HSE06 run on hafnon (HfSiO4), defect pair of an Y substitutional on Hf and a La substitutional on Hf, charge 0, spin 1, about C1 symmetry, nucleus: La with 8 O at 2.29 to 2.48 Å, part of the defect, 4.84 Å from the atom with the most spin (remark: the defect's images may have set the spin's place) finished: Voronoi spin population of the atom = 0.017 electrons, net s-electron spin within the atom's projector augmented-wave sphere = 0.002 electrons, integrated p spin density inside the atomic PAW sphere = 0.018 electrons, integrated d spin density inside the atomic PAW sphere = -0.003 electrons, f component of the site's PAW-sphere spin magnetisation = 0.002 electrons
HSE06 run on interstitial Cl in amorphous In-Ga-Zn oxide (In:Ga:Zn = 1:4:1), mean over sites, Fermi level at the conduction band minimum, against ½Cl2 (remark: a learned potential made the glass; not checked against measurements) finished: energy required to form the defect in charge state -1 = -0.92 eV
PBEsol on HSE06 geometries run on ordered Hf0.5Zr0.5O2 (Pc), defect pair of a Mg substitutional on Hf and a F substitutional on O, polar orthorhombic phase, Hf and Zr in alternate (001) planes, charge 0, spin 1/2, on the O site with 1 Hf and 2 Zr at a mean 2.11 Å, about C1 symmetry, nucleus: Zr with 7 O at 2.01 to 2.27 Å, 2.27 Å from the atom with the most spin (remark: this charge is never the stable one; the isotropic part is numerically unsure by about 3 MHz; the isotropic part lacks core polarization) finished: isotropic hyperfine parameter a for zirconium-91 = 6.99 MHz
ωB97M-V/SMD//B3LYP-D4 run on attack of HF2⁻ on SiH(CH3)2-OSiH3 (a cluster representing a silylated oxide or low-κ dielectric film) that breaks the Si–O bond in water, 3 additional explicit H₂O, etchant at 1 mol L⁻¹, associative reaction path (remark: this method missed its lab check) finished: Gibbs free energy barrier at 25 °C (largest rise from the reactants or any preceding minimum) = 77.6 kJ/mol, log10 of the per-bond transition state theory rate in s⁻¹ at 25 °C in 1 M etchant = -0.8, log_10 of the per-bond second-order Eyring rate constant (M⁻¹ s⁻¹) at 25 °C in the dilute limit = -0.8
r2SCAN+rVV10 run on Si0.5Ge0.5(100) surface with OH on the Si atom and H on the Ge atom of every dimer, on alternating sides of the dimer row, etch step (*GeH)(*Si)2Si(OH) + H2O(g) + H2O(g) → (*Si)2Si(OH)2 + *GeH2 + H2O(g) (H2O breaking the Si-Ge dimer bond, with a second H2O as the proton's relay), central Si, starting bonds to O/Si/Si/Ge = 1.66/2.35/2.36/2.47 Å, dissociation of the 2.47 Å bond, 1.22 nm² per cell (remark: one random arrangement of the alloy) finished: final-state length of the newly formed Si–O bond = 1.65 Å, final-state length of the newly formed Ge–H bond = 1.53 Å
HSE06 on r2SCAN geometries run on amorphous In-Ga-Zn oxide (In:Ga:Zn = 2:1:2), O atom (bonded to 1 In and 3 Zn; 3.34 Å from the defect) at an O vacancy holding two H (charge +2; as one H on metal and a hydroxyl; the missing O was bonded to 3 In and 1 Zn; nearest metals Zn at 1.9 Å, In at 2.1 Å, In at 2.2 Å, Ga at 3.7 Å and In at 3.8 Å) (remark: such values missed their lab check; a learned potential made the glass) finished: C_Q (e²qQ/h) of ¹⁷O = 2.91 MHz
r²SCAN run on O interstitial near the Al2O3/4H-SiC(0001) interface, 0.4 Å into the amorphous Al2O3 from interface 2, the C face, (000-1), of 4H-SiC against Al2O3, bonded to 3 Si at charge +2, bonded to 2 Al + 1 C at charge -2 (remark: one site in one model; includes a wider rearrangement of the stack; the defect moves or rebonds away from this site; its depth differs with its charge; the same calculation in HSE06 missed its lab check) finished: defect level (+2/-2) above EV of 4H-SiC = 0.77 eV
HSE06 ΔSCF on r2SCAN geometries run on monoclinic HfO2, defect pair of a S substitutional on O and a S substitutional on O, charge 0, on the O site with 3 Hf at 2.04 to 2.14 Å, atom: S with 5 Hf at 2.39 to 3.25 Å, 7 O at 2.72 to 3.02 Å and 1 S at 2.92 Å, part of the defect (remark: such values missed their lab check, which had only other elements) finished: S 2p core-level binding energy shift relative to substitutional S on the O site in charge state 0 = 0.09 eV